Simulation summary

DFT-r2SCAN gives a (100)-oriented surface of Pb4SnSSe4 [I4/m, tetragonal] (9.5 Å film) an electron affinity of 3.54 eV. DFT-PBEsol predicts that the (101) surface of TlSe-type TlInTe2 [I4/mcm] (10.8 Å film) has an electron affinity of 4.14 eV. SOGGA gives the (100) surface of Zn2NBr [Pna21] (12.4 Å film) an electron affinity of 4.05 eV. DFT-r2SCAN predicts that a (001)-oriented surface of SnZnO2 [P-1, triclinic] (4.4 Å film) has an electron affinity of 2.93 eV. DFT-PBEsol gives a (11-20)-oriented surface of InAsF6 [R-3, rhombohedral] (15.2 Å film) an electron affinity of 4.32 eV. r2SCAN+D3(BJ) predicts that an atomically thin sheet of Hf3Zr2S2Se8 [Cm, monoclinic] (1 layer) has an electron affinity of 5.06 eV. DFT-PBEsol gives the (11-20) surface of CdGa2HfO6 [P-3m1] (3.4 Å film) an electron affinity of 4.22 eV. HSEsol predicts that a (101)-oriented surface of rutile-type calcium dichloride (3.5 Å film) has an electron affinity of 1.86 eV. SCAN+rVV10 gives a (010)-oriented surface of RbKC2 [Pnma, orthorhombic] (14.3 Å film) an electron affinity of 0.58 eV. TM gives a (11-20)-oriented surface of BaIrAlO6 [P312, trigonal] (5.1 Å film) an electron affinity of 4.88 eV. HSE12 predicts that a (101)-oriented surface of zinc orthosilicate [I-42m, tetragonal] (12.1 Å film) has an electron affinity of 3.43 eV. r2SCAN+D3(BJ) gives an atomically thin sheet of TaS2H [R3m, rhombohedral] (2 layers) an electron affinity of 4.09 eV. TASK predicts that a (001)-oriented surface of Na4UO5 [I4/m, tetragonal] (9.2 Å film) has an electron affinity of 1.38 eV. DFT-r2SCAN predicts that the (001) surface of MnBiSe2Br [Pnma] (12.7 Å film) (remark: not the ground state) has an electron affinity of 3.92 eV. WC gives a (010)-oriented surface of Ag2Cr2SiS6 [C2/m, monoclinic] (15.4 Å film) (remark: not the ground state) an electron affinity of 4.57 eV. DFT-HSE06 predicts that the (010) surface of Cu2CdGeSeTe3 [Cm] (12.8 Å film) has an electron affinity of 4.32 eV. MS-B86bl gives a (010)-oriented surface of Na4TlI5 [Immm, orthorhombic] (6.6 Å film) an electron affinity of 1.77 eV. DFT-HSE06 predicts that the (111) surface of Mg2RuH6 [Fm-3m] (3.8 Å film) has an electron affinity of 1.34 eV. sX-LDA gives a (10-10)-oriented surface of aluminium oxide [P6_3/mmc, hexagonal] (10.5 Å film) an electron affinity of 3.50 eV. Experiment gives Al2O3 (phase not stated) an electron affinity of 1 eV. rev-vdW-DF2 gives a (110)-oriented surface of magnesium germanium nitride [I-42d, tetragonal] (6.6 Å film) an electron affinity of 3.77 eV. HSEsol predicts that a Ge substitutional on Si in a sheet of silicon monophosphide (1 in 32) has an electron affinity of 4.36 eV. HSE12s predicts that a (110)-oriented surface of full-Heusler Sr2AuBi (8.3 Å film) has an electron affinity of 3.09 eV. DFT-HSE06 predicts that a (001)-oriented surface of Ca3CrN3 [Cmcm, orthorhombic] (12.5 Å film) has an electron affinity of 2.31 eV. WC predicts that the (110) surface of α-Rb2Te [Pnma] (9.4 Å film) has an electron affinity of 0.90 eV. Measurements on Rb2Te (phase not stated) find an electron affinity of 0.5 eV. LAK predicts that a (100)-oriented surface of germanium [P4_32_12, tetragonal] (14.8 Å film, hydrogen-capped) has an electron affinity of 3.56 eV. HSE06+D3(BJ) predicts that a sheet of HfSeTe [C2/m] (3 layers) (remark: doubtful: this k-mesh is coarse for a metal) has an electron affinity of 4.79 eV. vdW-DF2 predicts that the (10-10) surface of wurtzite CdSe [P63mc] (14.9 Å film) has an electron affinity of 4.91 eV. In experiments on CdSe (P63mc), the electron affinity is 4.95 eV (approximate value). DFT-PBEsol gives the (010) surface of YHOSe [P21/m] (13.8 Å film) an electron affinity of 2.50 eV. HISS gives the (010) surface of Mg2GeO4 [Pbam] (18.0 Å film) an electron affinity of 2.10 eV. AM05 predicts that the (100) surface of Na2BaSiSe4 [I-42m] (3.7 Å film) has an electron affinity of 2.91 eV. DFT-PBEsol gives an atomically thin sheet of Ge2SnF8 an electron affinity of 3.76 eV. PBE0@PBE predicts that an atomically thin sheet of Sn2GeS3 has an electron affinity of 2.55 eV.